Compound	Space group	measured	Method	Formation enthalpy [eV atom⁻¹]
Ga4S4Si	I-4, #82	-	DFT-HSE06	-0.63
BaNa2O	P4/nmm, #129	-	DFT-r2SCAN	-1.32
Lu3NbOs4	Im-3m, #229	-	r2SCAN+rVV10	-0.28
Ti3C2Se	P-3m1	-	DFT-r2SCAN	-1.08
rutile CrO2	P42/mnm	formation enthalpy -598 kJ/mol (298 K)	DFT-r2SCAN	-2.18
Ba7C6Ca2N20O15Si12	P1, #1	-	PBE0	-1.78
LiNaTe	Pnma, #62	-	r2SCAN+rVV10	-1.17
SiTi8	I4/mmm, #139	-	DFT-r2SCAN	-0.16
Al3MgSi5	P-43m, #215	-	DFT-r2SCAN	0.18
Ca4CrO12V3	R-3, #148	-	r2SCAN+U	-2.90
PaTc2Y2	C2/c, #15	-	DFT-PBEsol	-0.23
BeGa2GeN4	Pmn2_1, #31	-	DFT-HSE06	-0.60
H3S2Zr2	R-3m, #166	-	DFT-r2SCAN	-0.98
Cu2GaLa3O9	P-3c1, #165	-	r2SCAN+U	-2.51
CdLa6Y	P-62c, #190	-	DFT-r2SCAN	-0.07
SbTa	P-6m2, #187	-	DFT-r2SCAN	0.02
Al3Cu3Ga5	I4mm, #107	-	DFT-r2SCAN	-0.04
Gd2O3	C2/m	Gd2O3 (body-centred cubic, Ia-3): formation enthalpy -433.9 kcal/mol (298.15 K)	DFT-r2SCAN	-3.69
Y4ZrRu2N	C2/c	-	DFT-r2SCAN	-0.73
Mg2Ti2XeF14	P-1	-	DFT-r2SCAN	-3.26
Li2Rh	P6/mmm, #191	-	DFT-r2SCAN	-0.13
FeGeS4Sn2	P1, #1	-	DFT-r2SCAN	-0.34
Sr3Hg4CdO8	R-3m	-	DFT-r2SCAN	-1.59
wurtzite-derived N2TiZn	-	-	DFT-r2SCAN	-1.07
O6Pb3W	R3, #146	-	DFT-HSE06	-1.49
NaSc3S4	R-3m	-	DFT-r2SCAN	-2.07
Pb4HfTi3O12	I4mm	-	DFT-r2SCAN	-2.59
Al5CuRe8	P4/nmm, #129	-	DFT-r2SCAN	-0.30
MgGa2SiAs4	P2221	-	r2SCAN+rVV10	-0.39
HgO6PbTi2	P4_2/nmc, #137	-	r2SCAN+rVV10	-2.36
HoO6Ta3	P6_322, #182	-	DFT-r2SCAN	-2.98
F2Mg3O10S6Si4W3	P1, #1	-	r2SCAN+rVV10	-2.47